{"compound": "Ta3Hf3C4", "space_group": "P-3m1, #164", "system": "external pressure of 5 GPa", "method": "PET-OMat-S (machine-learned potential)", "volume per atom [Å^3/atom]": 14.0}
{"compound": "B2PN", "space_group": "P-4m2, #115", "method": "GFN1-xTB (tight binding)", "volume per atom [Å^3/atom]": 8.9}
{"compound": "triiron aluminide", "space_group": "Fm-3m, #225", "method": "DFT (PBE)", "volume per atom [Å^3/atom]": 12.0}
{"compound": "luzonite-type Ga3InN4", "method": "GFN1-xTB (tight binding)", "volume per atom [Å^3/atom]": 13.8}